Computed values

compound, method, remark, density [g cm⁻³], Young's modulus (Y) [GPa], mean coordination of the cations, bond length (mean) [Å], formation energy E_f [eV/atom]
hafnium magnesium aluminum oxide glass (Hf0.65Mg0.18Al0.17O1.735), r²SCAN+rVV10, a learned potential made the glass, 7.854, 149, 5.91, 2.056, -3.54